| Compound | Case | Theory | Remark | Length of the O–H bond formed in the reaction, in the product geometry [Å] |
|---|---|---|---|---|
| amorphous SiO2 with a surface OH concentration of 4.1 × 10¹⁴ cm⁻² | etch step (*O)SiF3 + HCl(g) → *OH + SiClF3(g) (HCl breaking the last Si-O back bond; once the site has reacted with 2 HF), bonded neighbors of one Si in the initial state: F (1.57 Å), F (1.57 Å), F (1.57 Å), O (1.59 Å), lateral cell area 1.45 nm² | r2SCAN+rVV10 | one patch of a glass that a learned potential made; one site of one small amorphous model; the surface is metastable, as it has a lower form | 0.96 |